When the aqueous cleavage of the Si-O bond of SiH(SiH3)2-OH (a cluster model of silicon) by water (3 further explicit waters, in pure water, associative path) is calculated with LC-ωPBE-D3(BJ)/SMD//B3LYP-D4 (remark: this method missed its lab check; in ωB97M-V/SMD it lies below a neighboring minimum, so is no barrier from that side), the Gibbs energy of the first transition state relative to the separated reactants (Si-O forms and 2 H transfers, 25 °C) is 90.0 kJ/mol and the Gibbs energy of the second transition state relative to the separated reactants (H transfer, 25 °C) is 91.3 kJ/mol.
We ran ωB97X-D3(BJ) on the transition state of the gas-phase protolysis Ti(CH3CH(CH3)O)4 + HCOOH → Ti(CH3CH(CH3)O)3(HCOO) + CH3CH(CH3)OH (singlet path) and found that its H-O distance (forming bond) is 1.26 Å and its H-O Mayer bond order (forming bond) is 0.39.
When an O atom (neighbours Ga at 1.85 Å (which has 4 O), In at 2.06 Å (4 O), In at 2.10 Å (4 O); 2.82 Å from the defect) at an O vacancy with one H 3.7 Å away (charge -1; as H on metal; the missing O was bonded to 1 In and 2 Zn; the metals nearest to the vacant site are In at 1.7 Å, Zn at 1.8 Å, Zn at 1.9 Å, Zn at 2.5 Å and Zn at 3.2 Å) in a-InGaZnO4 (low density, 5.24 g/cc) is calculated with LAK ΔSCF on r2SCAN geometries (remark: not checked against measurements; a learned potential made the glass; metals trap two of the electrons, and in HSE06 such forms are almost never as stable as charge +1; without the cell's charged background, about 0.2 eV higher per unit of positive charge), the core-level O 1s binding-energy shift (relative to its element's mean in the defect-free film) is 0.27 eV.
We ran r2SCAN on an O atom (bonded to 1 In, 1 Ga and 1 Zn; 3.55 Å from the defect) at an O vacancy (charge +2; the missing O was bonded to 3 In and 1 Zn; nearest metals Zn at 2.0 Å, In at 2.2 Å, In at 2.6 Å, Zn at 2.8 Å and In at 3.2 Å) in amorphous InGaZnO_x (In/Ga/Zn molar ratio 2/1/2) (remark: such values missed their lab check; a learned potential made the glass) and found that its quadrupole coupling C_Q of ¹⁷O is 4.28 MHz and its field-gradient asymmetry η is 0.45.
When the gas-phase ligand exchange AlH(CH3)2 + CH3CH(CH3)OH → AlH(CH3CH(CH3)O)(CH3) + CH4 is calculated with r2SCAN-D4//ωB97X-D3(BJ) (remark: the same calculation in ωB97M-V missed its lab check on activation energies), the activation enthalpy at 298 K (from separated reactants, singlet path) is -43.4 kJ/mol.
When the gas-phase protolysis ScCp2Cl + HI → ScCpClI + CpH is calculated with r2SCAN-D4//ωB97X-D3(BJ) (remark: the same calculation in ωB97M-V missed its lab check on activation energies; the saddle lies below the separated products), the activation enthalpy at 298 K (from separated reactants, singlet path) is -12.4 kJ/mol.
When the ligand transfer F* + SiCl2(CH3)2 → Cl* + SiFCl(CH3)2, which hands Cl to a top Ga atom (originally bonded to 5 F) on amorphous-state GaF3 (surface area of 1.39 nm² per cell) is calculated with rev-vdW-DF2//r2SCAN+rVV10 (remark: not checked against measurements; one site of one small amorphous model), the adsorption energy before reaction (negative if bound) is -0.54 eV, the reaction energy (from the separated reactants to the separated products) is -0.81 eV, the reaction energy (from the separated reactants to the adsorbed products, before desorption) is -1.10 eV and the desorption energy of the gaseous product is 0.29 eV.
We ran HSE06 on r2SCAN geometries on a Zn atom (bonded to 4 O at 1.93 to 2.04 Å) in amorphous InZnO_x (In/Zn = 1/2) (undefected host, quenched structure no. 7) (remark: such values missed their lab check; a learned potential made the glass) and found that its quadrupole coupling C_Q of ⁶⁷Zn is -18.1 MHz.
When the reactant complex of the gas-phase protolysis MoBr4 + HCOOH → Mo(HCOO)Br3 + HBr (triplet) is calculated with ωB97X-D3(BJ), the Mo-Br distance (bond that the reaction breaks) is 2.42 Å, the Mo-Br Mayer bond order (bond that the reaction breaks) is 0.99, the H-O distance (bond that the reaction breaks) is 0.99 Å, the H-O Mayer bond order (bond that the reaction breaks) is 0.90, the Mo-O distance (bond that the reaction forms) is 2.25 Å and the Mo-O Mayer bond order (bond that the reaction forms) is 0.26.
We ran HSE06 on N on O's site next to Na on Mg's site in MgO (Fm-3m) (charge +3, spin 1/2, about C1 symmetry, nucleus: O with 1 N at 1.37 Å and 6 Mg at 2.18 to 2.47 Å, 1.37 Å from the atom with the most spin) and found that its principal ¹⁷O hyperfine value (smallest in size) is 10.6 MHz, its principal ¹⁷O hyperfine value (middle in size) is 12.9 MHz, its principal ¹⁷O hyperfine value (largest in size) is -72.5 MHz and its core-polarization part of the isotropic ¹⁷O hyperfine coupling is 21.2 MHz.
When a Zn atom (bonded to 4 O; 3.83 Å from the defect) at interstitial H (charge -1; as H on metal; nearest metals Ga at 1.7 Å, In at 2.1 Å, Zn at 3.5 Å, Ga at 3.6 Å and Ga at 3.8 Å) in amorphous InGaZnO_x (In/Ga/Zn molar ratio 1/2/1) is calculated with r2SCAN (remark: not checked against measurements; a learned potential made the glass; usually not the lowest form at this charge; includes a lasting rearrangement of the glass; without the cell's charged background, about 0.2 eV higher per unit of positive charge; with the core hole its sign may differ), the initial-state Zn 1s binding-energy shift (relative to its element's mean in the defect-free film) is 0.21 eV and the initial-state Zn 1s binding-energy shift (relative to the same atom without the defect) is -0.39 eV.
When a bilayer of H-WSeTe (Se-W-Te from the bottom) sliding from AbA BcB to AbA CaC stacking (site letters run upward through the stack, cations lowercase and anions uppercase) is calculated with r2SCAN+rVV10 (remark: not checked against measurements), the magnitude of the electrostatic potential step across a lone H-WSeTe layer on this lattice is 0.748 V, the change in the electrostatic potential step (vacuum above minus below) is 96.7 mV, the switchable 2D polarization (half the magnitude of the change in the vertical dipole per area) is 0.428 pC/m, the interlayer binding energy (in AbA BcB stacking) is 21.91 meV/Å², the sliding barrier (out of AbA BcB stacking) is 19.33 meV per unit cell and the sliding barrier per area (out of AbA BcB stacking) is 1.910 meV/Å².
We ran PBEsol on the band of the bend of CH bonded to two C and Hf (mixed with the C-C stretch of CH bonded to two C and Hf; the 3rd highest in wavenumber of 6 such; 2 modes per cell) at the reacting site before the step O-Hf(C5H5)(NMe2)(OH)* + H2O → O-Hf(C5H5)(OH)2* + HNMe2 (earlier: HfCp(NMe2)3 binds at O-H and loses NMe2 as HNMe2, then H2O replaces the grafted group's NMe2 with OH, releasing HNMe2) on α-cristobalite SiO2(101) slab bearing 4.9 single silanols (≡Si-OH) per square nanometer of surface (in-plane cell area of 1.6 nm²) (remark: not checked against measurements; rough, from few k-points) and found that its infrared intensity (per cell, summed over both in-plane directions) is 2.2 km/mol.
When Si(CH3)(OH)2–OSiH3 + OH⁻(aq) (Si–O cleavage, low-k SiCOH cluster model) (2 additional explicit water molecules, 1 M etchant, associative mechanism) is calculated with r2SCAN-D4/SMD//B3LYP-D4 (remark: this method missed its lab check), the Gibbs energy barrier at 25 °C (largest rise from the reactants or any minimum reached first) is 54.1 kJ/mol and the log10 of the Eyring rate per bond in s⁻¹ (25 °C, 1 mol/L of etchant) is 3.3.
We ran PBEsol on HSE06 geometries on the gallium–fluorine complex (Ga_Zr–F_i) in monoclinic zirconia (P2_1/c) (spin-1/2 center with charge -1 and roughly C1 symmetry) (remark: this charge is never the stable one) and found that its net spin on all the F atoms is 0.00 electrons, its net spin on all the Ga atoms is 0.00 electrons, its net spin on all the O atoms is 1.02 electrons and its net spin on all the Zr atoms is -0.02 electrons.
When sulfur in an interstitial position in c-boron nitride (at the lowest point of the migration energy curve) is calculated with PBEsol (remark: a rival form or path lies close; not checked against measurements), the relaxation volume (charge +2, Fermi level at the valence band top) is 19.7 Å³ and the relaxation volume (charge +2, Fermi level at the conduction band bottom) is 20.6 Å³.
When a C atom (in C4H10Ga; bonded to 3 H and C; 2.2 Å above the adsorbate-free surface's top heavy atom) of the adsorbed product of the step GaEt3 → GaEt2* + Et* on clean (-111)-oriented monoclinic HfO2 surface (surface concentration Γ = 0.76 nm⁻²) is calculated with r2SCAN ΔSCF on r2SCAN+rVV10 geometries (remark: not checked against measurements; the product may have lower forms), the core-level C 1s binding-energy shift (relative to C bonded to 3 H and C in gaseous GaEt3) is -0.64 eV, the initial-state part of the C 1s shift (relative to C bonded to 3 H and C in gaseous GaEt3) is 0.51 eV and the final-state (screening) part of the C 1s shift (relative to C bonded to 3 H and C in gaseous GaEt3) is -1.15 eV.
We ran ωB97M-V/SMD//B3LYP-D4 with no outer waters and a literature proton hydration energy on the one-electron reductive loss of 2 H2O from aqueous [CuF3(H2O)3] giving [CuF3(H2O)]⁻ (remark: this method missed its lab check; the method's mean absolute error on like measurements is 0.49 V) and found that its standard reduction potential vs SHE is 2.66 V.
We ran ωB97M-V with measured sublimation enthalpies and rev-vdW-DF2's formation energy of the solid on the reaction 10/3 Al(CH3CH(CH2)CH3)3(g) + RuCl4(g) → RuAl2(s) + 4/3 AlCl3(g) + 10 CH3C(CH2)CH3(g) + 5 H2(g) (remark: this method missed its lab check) and found that its reaction enthalpy at 298 K is -2.27 eV.
We ran r2SCAN on HSE06 geometries on titanium in an interstitial position in gallium arsenide (GaAs) (charge +2, spin 1, about C3v symmetry, nucleus: As with 4 Ga at 2.38 to 2.47 Å, 5.05 Å from the atom with the most spin, mean of 3 alike) and found that its quadrupole coupling eQVzz/h of ⁷⁵As is 50.9 MHz and its net spin on the atom (in its Voronoi cell) is -0.002 electrons.
We ran HSE06 on r2SCAN geometries on Pmc21 MgZnO2 doped with 2.6×10^21 cm^-3 W on Zn sites (12.5% substitution) (ordered alloy, neutral dopant supercell, cell not relaxed after doping (undoped r2SCAN lattice), m site, no spin-orbit) (remark: not checked against measurements; the host is distorted throughout the cell; another form is close in energy, and other methods may prefer it; the valence band edge is ill-defined) and found that its theoretical mean energy of the majority-spin W d level in the gap (above the valence band edge) is 2.88 eV, its theoretical bottom of the majority-spin W d level in the gap (above the valence band edge) is 2.81 eV, its theoretical top of the majority-spin W d level in the gap (above the valence band edge) is 2.91 eV, its filling of the majority-spin W d level in the gap is 100 % and its share on W of the majority-spin W d level in the gap is 73 %.
When the reaction Mg-O + H2 → Mg-H + H-O of one molecule with one Mg-O bond in MgSiO3 with an amorphous structure (for one 2.21 Å bond chosen as representative, with 5 O around the Mg under attack and 2 Si plus 1 Mg around the leaving O, at 90° and 120° to the bond) is calculated with r2SCAN+rVV10 (remark: a learned potential made the glass; the highest of 2 saddles), the theoretical gap of the cell at Γ (at the transition state) is 3.07 eV.
We ran r2SCAN ΔSCF on a Zn atom (with a share of the trapped electrons; neighbours O at 1.95 and 1.95 Å; nearest metal In at 2.60 Å; 4.07 Å from the defect) at interstitial H (charge -1; as a hydroxyl; nearest metals Zn at 2.5 Å, Zn at 2.5 Å, Zn at 2.6 Å, Zn at 2.7 Å and In at 2.9 Å) in amorphous In-Zn oxide (In:Zn = 1:5) (remark: not checked against measurements; a learned potential made the glass; it may ionize in a larger cell; metals trap two of the electrons, and in HSE06 such forms are almost never as stable as charge +1; includes a lasting rearrangement of the glass; without the cell's charged background, about 0.2 eV higher per unit of positive charge) and found that its core-level Zn 2p binding-energy shift (relative to its element's mean in the defect-free film) is 0.16 eV.
We ran PBEsol ΔSCF on HSE06 geometries on a Ga atom (bonded to 4 N at 1.92 to 1.95 Å; 3.8 Å from the defect's centre; 6.2 Å into the GaN from the interface at the Ga face (0001) of GaN) at interstitial H (charge -1; 2.9 Å into the GaN from the interface at the Ga face (0001) of GaN) in a stack of pseudomorphic Al0.25Ga0.75N/GaN(0001) (remark: atoms' shifts narrowly missed their lab check; one small model of the interface; the alloy is an ordered stand-in) and found that its core-level Ga 2p binding-energy shift (relative to the same atom without the defect) is -0.42 eV, its initial-state part of the Ga 2p shift (relative to the same atom without the defect) is -0.41 eV and its final-state (screening) part of the Ga 2p shift (relative to the same atom without the defect) is -0.01 eV.